{"formula": "CaNb2F12", "sg": "C2", "case": "holes in the valence band", "xc": "r2SCAN+SOC", "remark": "The holes are so heavy that they may hop rather than move in bands, which the calculation assumes", "Seebeck coefficient at 600 K and a carrier concentration of 1e+18 cm⁻³ [μV K⁻¹]": 943, "Seebeck coefficient at 600 K and a carrier concentration of 1e+19 cm⁻³ [μV K⁻¹]": 745, "Seebeck coefficient at 600 K and a carrier concentration of 1e+20 cm⁻³ [μV K⁻¹]": 547, "Seebeck coefficient at 600 K and a carrier concentration of 1e+21 cm⁻³ [μV K⁻¹]": 350}
{"formula": "Ba2OSe", "sg": "P4/nmm", "case": "conduction electrons", "xc": "r2SCAN+SOC", "Seebeck coefficient at 600 K and a carrier concentration of 1e+18 cm⁻³ [μV K⁻¹]": -500, "Seebeck coefficient at 600 K and a carrier concentration of 1e+19 cm⁻³ [μV K⁻¹]": -305, "Seebeck coefficient at 600 K and a carrier concentration of 1e+20 cm⁻³ [μV K⁻¹]": -130}
{"formula": "CaIrIn4", "sg": "Pmma", "case": "holes in the valence band", "xc": "r2SCAN+SOC", "remark": "The undoped crystal's own electrons and holes change the coefficient by 10 μV/K or more up to 10²¹ per cm³ at 300 K, up to 10²¹ at 600 K and up to 10²¹ at 900 K, and the second set's often at heavier doping and lower temperature too. Those values, of which some even have their sign reversed, hang on the overlap, and on giving electrons and holes the same relaxation time. HSE06 gives these bands no gap", "Seebeck coefficient at 600 K and a carrier concentration of 1e+18 cm⁻³ [μV K⁻¹]": 2, "Seebeck coefficient at 600 K and a carrier concentration of 1e+19 cm⁻³ [μV K⁻¹]": 2, "Seebeck coefficient at 600 K and a carrier concentration of 1e+20 cm⁻³ [μV K⁻¹]": 1, "Seebeck coefficient at 600 K and a carrier concentration of 1e+21 cm⁻³ [μV K⁻¹]": -2}
{"formula": "Sr3Ga2P4", "sg": "C2/c", "case": "holes in the valence band", "xc": "HSE06+SOC", "Seebeck coefficient at 600 K and a carrier concentration of 1e+18 cm⁻³ [μV K⁻¹]": 495, "Seebeck coefficient at 600 K and a carrier concentration of 1e+19 cm⁻³ [μV K⁻¹]": 300, "Seebeck coefficient at 600 K and a carrier concentration of 1e+20 cm⁻³ [μV K⁻¹]": 133, "Seebeck coefficient at 600 K and a carrier concentration of 1e+21 cm⁻³ [μV K⁻¹]": 54}
{"formula": "β-BaB4O7", "case": "conduction electrons", "xc": "HSE06+SOC", "Seebeck coefficient at 600 K and a carrier concentration of 1e+18 cm⁻³ [μV K⁻¹]": -697, "Seebeck coefficient at 600 K and a carrier concentration of 1e+19 cm⁻³ [μV K⁻¹]": -498, "Seebeck coefficient at 600 K and a carrier concentration of 1e+20 cm⁻³ [μV K⁻¹]": -302, "Seebeck coefficient at 600 K and a carrier concentration of 1e+21 cm⁻³ [μV K⁻¹]": -117}
{"formula": "Cs2Li2GeO4", "sg": "P-1", "case": "conduction electrons", "xc": "r2SCAN+SOC", "Seebeck coefficient at 600 K and a carrier concentration of 1e+18 cm⁻³ [μV K⁻¹]": -475, "Seebeck coefficient at 600 K and a carrier concentration of 1e+19 cm⁻³ [μV K⁻¹]": -280, "Seebeck coefficient at 600 K and a carrier concentration of 1e+20 cm⁻³ [μV K⁻¹]": -112}
{"formula": "Nb2O3", "sg": "R-3", "case": "conduction electrons", "xc": "HSE06+SOC", "remark": "The electrons are so heavy that they may hop rather than move in bands, which the calculation assumes", "Seebeck coefficient at 600 K and a carrier concentration of 1e+18 cm⁻³ [μV K⁻¹]": 306, "Seebeck coefficient at 600 K and a carrier concentration of 1e+19 cm⁻³ [μV K⁻¹]": -8, "Seebeck coefficient at 600 K and a carrier concentration of 1e+20 cm⁻³ [μV K⁻¹]": -408, "Seebeck coefficient at 600 K and a carrier concentration of 1e+21 cm⁻³ [μV K⁻¹]": -227}
{"formula": "E-phase TiNiSi", "case": "conduction electrons", "xc": "r2SCAN+SOC", "remark": "The undoped crystal's own electrons and holes change the coefficient by 10 μV/K or more up to 10²⁰ per cm³ at 300 K, up to 10²¹ at 600 K and up to 10²¹ at 900 K, and the second set's often at heavier doping and lower temperature too. Those values hang on the overlap, and on giving electrons and holes the same relaxation time. HSE06 gives these bands no gap", "Seebeck coefficient at 600 K and a carrier concentration of 1e+18 cm⁻³ [μV K⁻¹]": -30, "Seebeck coefficient at 600 K and a carrier concentration of 1e+19 cm⁻³ [μV K⁻¹]": -30, "Seebeck coefficient at 600 K and a carrier concentration of 1e+20 cm⁻³ [μV K⁻¹]": -36, "Seebeck coefficient at 600 K and a carrier concentration of 1e+21 cm⁻³ [μV K⁻¹]": -71}
{"formula": "LuCuS2", "sg": "P3m1", "case": "conduction electrons", "xc": "r2SCAN+SOC", "Seebeck coefficient at 600 K and a carrier concentration of 1e+18 cm⁻³ [μV K⁻¹]": -712, "Seebeck coefficient at 600 K and a carrier concentration of 1e+19 cm⁻³ [μV K⁻¹]": -514, "Seebeck coefficient at 600 K and a carrier concentration of 1e+20 cm⁻³ [μV K⁻¹]": -320, "Seebeck coefficient at 600 K and a carrier concentration of 1e+21 cm⁻³ [μV K⁻¹]": -145}
{"formula": "Ca4Hf4O11", "sg": "Pm", "case": "holes in the valence band", "xc": "r2SCAN+SOC", "remark": "The undoped crystal's own electrons and holes change the coefficient by 10 μV/K or more up to 10¹⁸ per cm³ at 900 K, and the second set's often at heavier doping and lower temperature too. Those values hang on the gap, and on giving electrons and holes the same relaxation time. r2SCAN usually makes a gap too narrow. HSE06 gives these bands a gap of 1.52 eV", "Seebeck coefficient at 600 K and a carrier concentration of 1e+18 cm⁻³ [μV K⁻¹]": 545, "Seebeck coefficient at 600 K and a carrier concentration of 1e+19 cm⁻³ [μV K⁻¹]": 349, "Seebeck coefficient at 600 K and a carrier concentration of 1e+20 cm⁻³ [μV K⁻¹]": 171, "Seebeck coefficient at 600 K and a carrier concentration of 1e+21 cm⁻³ [μV K⁻¹]": 69}
{"formula": "Ba3SrMg4F16", "sg": "Cm", "case": "holes in the valence band", "xc": "HSE06+SOC", "remark": "The holes are so heavy that they may hop rather than move in bands, which the calculation assumes", "Seebeck coefficient at 600 K and a carrier concentration of 1e+18 cm⁻³ [μV K⁻¹]": 788, "Seebeck coefficient at 600 K and a carrier concentration of 1e+19 cm⁻³ [μV K⁻¹]": 589, "Seebeck coefficient at 600 K and a carrier concentration of 1e+20 cm⁻³ [μV K⁻¹]": 391, "Seebeck coefficient at 600 K and a carrier concentration of 1e+21 cm⁻³ [μV K⁻¹]": 197}
{"formula": "BaZnPF", "sg": "P4/nmm", "case": "conduction electrons", "xc": "r2SCAN+SOC", "remark": "The undoped crystal's own electrons and holes change the coefficient by 10 μV/K or more up to 10¹⁸ per cm³ at 900 K, and the second set's often at heavier doping and lower temperature too. Those values hang on the gap, and on giving electrons and holes the same relaxation time. r2SCAN usually makes a gap too narrow. HSE06 gives these bands a gap of 1.19 eV", "Seebeck coefficient at 600 K and a carrier concentration of 1e+18 cm⁻³ [μV K⁻¹]": -466, "Seebeck coefficient at 600 K and a carrier concentration of 1e+19 cm⁻³ [μV K⁻¹]": -275, "Seebeck coefficient at 600 K and a carrier concentration of 1e+20 cm⁻³ [μV K⁻¹]": -98}
{"formula": "Pt2In2O7", "sg": "Fd-3m", "case": "electrons", "xc": "r2SCAN+SOC", "Seebeck coefficient at 600 K and a carrier concentration of 1e+18 cm⁻³ [μV K⁻¹]": -820, "Seebeck coefficient at 600 K and a carrier concentration of 1e+19 cm⁻³ [μV K⁻¹]": -622, "Seebeck coefficient at 600 K and a carrier concentration of 1e+20 cm⁻³ [μV K⁻¹]": -428, "Seebeck coefficient at 600 K and a carrier concentration of 1e+21 cm⁻³ [μV K⁻¹]": -250}
{"formula": "Zr3Pd4As4", "sg": "Pm", "case": "holes in the valence band", "xc": "HSE06+SOC", "Seebeck coefficient at 600 K and a carrier concentration of 1e+18 cm⁻³ [μV K⁻¹]": -4, "Seebeck coefficient at 600 K and a carrier concentration of 1e+19 cm⁻³ [μV K⁻¹]": -4, "Seebeck coefficient at 600 K and a carrier concentration of 1e+20 cm⁻³ [μV K⁻¹]": -1, "Seebeck coefficient at 600 K and a carrier concentration of 1e+21 cm⁻³ [μV K⁻¹]": 28}
{"formula": "MgHgS2", "sg": "R3m", "case": "conduction electrons", "xc": "r2SCAN+SOC", "Seebeck coefficient at 600 K and a carrier concentration of 1e+18 cm⁻³ [μV K⁻¹]": -346, "Seebeck coefficient at 600 K and a carrier concentration of 1e+19 cm⁻³ [μV K⁻¹]": -165, "Seebeck coefficient at 600 K and a carrier concentration of 1e+20 cm⁻³ [μV K⁻¹]": -53}
{"formula": "SrLaCuTe2S", "sg": "Cmcm", "case": "holes in the valence band", "xc": "HSE06+SOC", "Seebeck coefficient at 600 K and a carrier concentration of 1e+18 cm⁻³ [μV K⁻¹]": 529, "Seebeck coefficient at 600 K and a carrier concentration of 1e+19 cm⁻³ [μV K⁻¹]": 335, "Seebeck coefficient at 600 K and a carrier concentration of 1e+20 cm⁻³ [μV K⁻¹]": 172, "Seebeck coefficient at 600 K and a carrier concentration of 1e+21 cm⁻³ [μV K⁻¹]": 67}
{"formula": "Mg3Hf2ZrN6", "sg": "C2/m", "case": "conduction electrons", "xc": "HSE06+SOC", "Seebeck coefficient at 600 K and a carrier concentration of 1e+18 cm⁻³ [μV K⁻¹]": -578, "Seebeck coefficient at 600 K and a carrier concentration of 1e+19 cm⁻³ [μV K⁻¹]": -380, "Seebeck coefficient at 600 K and a carrier concentration of 1e+20 cm⁻³ [μV K⁻¹]": -193, "Seebeck coefficient at 600 K and a carrier concentration of 1e+21 cm⁻³ [μV K⁻¹]": -59}
{"formula": "Cs2UO2Br4", "sg": "P21/c", "case": "holes in the valence band", "xc": "r2SCAN+SOC", "remark": "The holes are so heavy that they may hop rather than move in bands, which the calculation assumes", "Seebeck coefficient at 600 K and a carrier concentration of 1e+18 cm⁻³ [μV K⁻¹]": 778, "Seebeck coefficient at 600 K and a carrier concentration of 1e+19 cm⁻³ [μV K⁻¹]": 580, "Seebeck coefficient at 600 K and a carrier concentration of 1e+20 cm⁻³ [μV K⁻¹]": 382, "Seebeck coefficient at 600 K and a carrier concentration of 1e+21 cm⁻³ [μV K⁻¹]": 184}
{"formula": "AgGa5Te8", "sg": "C2", "case": "holes in the valence band", "xc": "HSE06+SOC", "Seebeck coefficient at 600 K and a carrier concentration of 1e+18 cm⁻³ [μV K⁻¹]": 528, "Seebeck coefficient at 600 K and a carrier concentration of 1e+19 cm⁻³ [μV K⁻¹]": 352, "Seebeck coefficient at 600 K and a carrier concentration of 1e+20 cm⁻³ [μV K⁻¹]": 190, "Seebeck coefficient at 600 K and a carrier concentration of 1e+21 cm⁻³ [μV K⁻¹]": 58}
{"formula": "Ag2BeSnS4", "sg": "I-42m", "case": "electrons", "xc": "r2SCAN+SOC", "remark": "The undoped crystal's own electrons and holes change the coefficient by 10 μV/K or more up to 10¹⁸ per cm³ at 900 K, and the second set's often at heavier doping and lower temperature too. Those values hang on the gap, and on giving electrons and holes the same relaxation time. r2SCAN usually makes a gap too narrow. HSE06 gives these bands a gap of 1.45 eV", "Seebeck coefficient at 600 K and a carrier concentration of 1e+18 cm⁻³ [μV K⁻¹]": -399, "Seebeck coefficient at 600 K and a carrier concentration of 1e+19 cm⁻³ [μV K⁻¹]": -213, "Seebeck coefficient at 600 K and a carrier concentration of 1e+20 cm⁻³ [μV K⁻¹]": -95}
{"formula": "BaAlSiH", "sg": "P3m1", "case": "electrons", "xc": "HSE06+SOC", "Seebeck coefficient at 600 K and a carrier concentration of 1e+18 cm⁻³ [μV K⁻¹]": -620, "Seebeck coefficient at 600 K and a carrier concentration of 1e+19 cm⁻³ [μV K⁻¹]": -422, "Seebeck coefficient at 600 K and a carrier concentration of 1e+20 cm⁻³ [μV K⁻¹]": -227, "Seebeck coefficient at 600 K and a carrier concentration of 1e+21 cm⁻³ [μV K⁻¹]": -68}
{"formula": "periclase (MgO)", "case": "holes in the valence band", "xc": "HSE06+SOC", "Seebeck coefficient at 600 K and a carrier concentration of 1e+18 cm⁻³ [μV K⁻¹]": 790, "Seebeck coefficient at 600 K and a carrier concentration of 1e+19 cm⁻³ [μV K⁻¹]": 592, "Seebeck coefficient at 600 K and a carrier concentration of 1e+20 cm⁻³ [μV K⁻¹]": 394, "Seebeck coefficient at 600 K and a carrier concentration of 1e+21 cm⁻³ [μV K⁻¹]": 206}
{"formula": "black As", "case": "holes in the valence band", "xc": "r2SCAN+SOC", "remark": "The undoped crystal's own electrons and holes change the coefficient by 10 μV/K or more up to 10¹⁹ per cm³ at 300 K, up to 10¹⁹ at 600 K and up to 10²⁰ at 900 K, and the second set's often at heavier doping and lower temperature too. Those values, of which some even have their sign reversed, hang on the gap, and on giving electrons and holes the same relaxation time. r2SCAN usually makes a gap too narrow. HSE06 gives these bands a gap of 0.28 eV", "Seebeck coefficient at 600 K and a carrier concentration of 1e+18 cm⁻³ [μV K⁻¹]": -43, "Seebeck coefficient at 600 K and a carrier concentration of 1e+19 cm⁻³ [μV K⁻¹]": 48, "Seebeck coefficient at 600 K and a carrier concentration of 1e+20 cm⁻³ [μV K⁻¹]": 120}
{"formula": "KHTeOF4", "sg": "P21", "case": "electrons", "xc": "HSE06+SOC", "Seebeck coefficient at 600 K and a carrier concentration of 1e+18 cm⁻³ [μV K⁻¹]": -654, "Seebeck coefficient at 600 K and a carrier concentration of 1e+19 cm⁻³ [μV K⁻¹]": -456, "Seebeck coefficient at 600 K and a carrier concentration of 1e+20 cm⁻³ [μV K⁻¹]": -263, "Seebeck coefficient at 600 K and a carrier concentration of 1e+21 cm⁻³ [μV K⁻¹]": -101}